Computed values

- MgHg₂ in I4/mmm, #139: PBEsol DOS within ~0.2 eV of EF 0.274 states/eV per atom, average Fermi velocity 10.31 10⁵ m/s
- ordered Hf₀.₅Ti₀.₅Si in Pmn2₁, #31, (100) slab, thickness t = 7.4 Å: vdW-DF-cx DOS within ~0.2 eV of EF 0.582 states/eV per atom
- titanium monosilicide (TiSi) in Cmmm, #65, (100) slab, thickness t = 10.9 Å: LDA (remark: doubtful: the k-mesh, or the interpolation on it, may be too coarse) DOS within ~0.2 eV of EF 0.686 states/eV per atom
- FePdSi₄ in R-3m, #166, (11-20) slab, thickness t = 3.8 Å: LDA DOS within ~0.2 eV of EF 0.571 states/eV per atom, spin polarisation near the Fermi level -20.90 %, maximum local spin moment 0.512 Bohr magnetons
- Co2Si in Pnma, (100) surface, 4.8 Å film: PBEsol DOS within ~0.2 eV of EF 1.144 states/eV per atom, spin polarisation near the Fermi level -58.35 %, maximum local spin moment 1.411 Bohr magnetons
- GeCSi₆ in Cm, #8: PBEsol DOS within ~0.2 eV of EF 0.064 states/eV per atom
- ZrSeTe in P3m1, #156: WC DOS within ~0.2 eV of EF 0.264 states/eV per atom, average Fermi velocity 4.271 10⁵ m/s
- ordered W₀.₅Mo₀.₅Si₂ in C2/m, #12, (110) slab, thickness t = 11.8 Å: AM05 DOS within ~0.2 eV of EF 0.430 states/eV per atom